DFT results

| Formula | Symmetry | Theory | Result |
|---|---|---|---|
| CsNaNbF6 | P-31c, trigonal | r2SCAN | cesium electric field gradient (V_zz) -5.52 ×10²¹ V/m²; (V_xx − V_yy)/V_zz at the Cs site 0.00; magnitude of C_Q(Cs) 0.458 MHz; Cs NQR frequency ν_NQR (highest line) 0.098 MHz; sodium electric field gradient (V_zz) 0.77 ×10²¹ V/m²; (V_xx − V_yy)/V_zz at the Na site 0.00 |
| RuRh2Pt6 | C2/m | r2SCAN | ruthenium electric field gradient (V_zz) 0.97 ×10²¹ V/m²; (V_xx − V_yy)/V_zz at the Ru site 0.94; magnitude of C_Q(Ru) 10.8 MHz; Ru NQR frequency ν_NQR (highest line) 2.90 MHz; rhodium electric field gradient (V_zz) 1.38 ×10²¹ V/m²; (V_xx − V_yy)/V_zz at the Rh site 0.50 |
| Ba6RhPd3 | P21/c, monoclinic | r2SCAN | rhodium electric field gradient (V_zz) -1.96 ×10²¹ V/m²; (V_xx − V_yy)/V_zz at the Rh site 0.66 |
| YRuRhSi2 | I-4m2, tetragonal | r2SCAN | rhodium electric field gradient (V_zz) 2.89 ×10²¹ V/m²; (V_xx − V_yy)/V_zz at the Rh site 0.00; silicon electric field gradient (V_zz) -1.44 ×10²¹ V/m²; (V_xx − V_yy)/V_zz at the Si site 0.96 |